ordered Hf0.25Zr0.75O2 in I-42m, tetragonal, uniaxial strain ε = -1% along [110] / PET-MAD-S 1.6 (machine-learned potential) / average volume per atom 11.2 A^3/atom
AlGa2LuSe6 in R3, rhombohedral / r2SCAN+rVV10 (remark: doubtful: it includes the strain energy of another functional's geometry) / formation energy from the elements -0.95 eV per atom